DFT results

r2SCAN+rVV10 with HSE06 band edges predicts that the trigonal B₂O₃(011̄1)/orthorhombic BaMgF₄(010) heterojunction has a valence offset (film less substrate) of 1.54 eV and a conduction offset (film less substrate) of 0.587 eV. r2SCAN+rVV10 with HSE06 band edges predicts that I41/a BaWO4(001) on C2/m BiSe2(100) has a valence offset (film less substrate) of -2.89 eV and a conduction offset (film less substrate) of 2.38 eV. r2SCAN+rVV10 with HSE06 band edges gives the hexagonal InN(112̄0)/rhombohedral MoS₂(0001) heterojunction a valence offset (film less substrate) of 0.0618 eV and a conduction offset (film less substrate) of -0.664 eV. r2SCAN+rVV10 with HSE06 band edges predicts that the zinc-blende AlSb(110)/orthorhombic BaSiN₂(010) heterojunction has a valence offset (film less substrate) of -0.582 eV and a conduction offset (film less substrate) of -3.17 eV.